Simulation summary

We ran r2SCAN+rVV10 on the (101) surface of LiMgZnGaTe4 [I-4] and found that its surface formation energy is 0.59 J/m^2.
When the (101) surface of Cr2Si [I4/mcm] is calculated with DFT-r2SCAN, the surface formation energy is 1.59 J/m^2.
We ran DFT-r2SCAN on the (0001) surface of SiB38N37 [P3] and found that its surface formation energy is 0.01 J/m^2.
When the (110) GaNb₃O₉ surface [Pmc2₁] is calculated with DFT-r2SCAN, the surface formation energy is 0.89 J/m^2.
When the (110) Cu₇Se₄ surface [I4₁/amd] is calculated with DFT-r2SCAN, the surface formation energy is 0.37 J/m^2.
When the (132) KLi₆Na₂Sb₃ surface [Immm] is calculated with DFT-r2SCAN, the surface formation energy is 0.46 J/m^2.
When the (11-21) CrSi2-type Ge₂Nb surface is calculated with r2SCAN+rVV10, the surface formation energy is 1.76 J/m^2.
We ran DFT-r2SCAN on the (201) CoGaLu surface [Pnma] and found that its surface formation energy is 1.61 J/m^2.
We ran r2SCAN+rVV10 on the (110) InO₄V-V surface and found that its surface formation energy is 1.17 J/m^2.
When the (11-1) CdCuMgRhSb₂ surface [Cc] is calculated with r2SCAN+rVV10, the surface formation energy is 1.00 J/m^2.
When the (0001) O₃ScV surface [R-3] is calculated with DFT-r2SCAN, the surface formation energy is 1.65 J/m^2.
We ran DFT-r2SCAN on the (0001) Hf₃InN₂ surface [P6₃/mmc] and found that its surface formation energy is 1.84 J/m^2.
We ran DFT-r2SCAN on the (100) BiIr₃Sn₂TaVZr surface [Cm] (remark: may be polar) and found that its surface formation energy is 1.64 J/m^2.
When the (10-12) F₄LuNa surface [P3] is calculated with DFT-r2SCAN, the surface formation energy is 0.73 J/m^2.
When the (01-12) Mo₃O₁₂Y₂ surface [R-3c] is calculated with DFT-r2SCAN, the surface formation energy is 0.37 J/m^2.
When the (210) Cl₂InTl surface [P2₁3] is calculated with DFT-r2SCAN, the surface formation energy is 0.16 J/m^2.
When the (112) HfSbTi surface [I4/mmm] is calculated with DFT-r2SCAN, the surface formation energy is 1.40 J/m^2.
We ran DFT-r2SCAN on the (001) Pt₂W surface [Cmcm] and found that its surface formation energy is 2.09 J/m^2.
When the (001) FLiOSr surface [Pnma] is calculated with DFT-r2SCAN, the surface formation energy is 0.82 J/m^2.
When the (001) surface of Li2Ga2TiGeO8 [P2221] is calculated with DFT-r2SCAN, the surface formation energy is 1.27 J/m^2.
We ran DFT-r2SCAN on the (114) FePt₂Zn surface [I4/mmm] and found that its surface formation energy is 1.93 J/m^2.
When the (0001) AlRe₃Ti₂ surface [P6₃/mmc] is calculated with DFT-r2SCAN, the surface formation energy is 2.45 J/m^2.
We ran DFT-r2SCAN on the (211) Al₂LiTa surface [P4/mmm] and found that its surface formation energy is 1.86 J/m^2.
We ran DFT-r2SCAN on the (30-34) As₆Ca₆Cu₃RhZn₂ surface [P-62m] and found that its surface formation energy is 0.90 J/m^2.